* ZrSnS3 (Pnma): r²SCAN+D3 (remark: the highest of several in any direction) wavenumber of the LO mode at the zone centre 340 cm^-1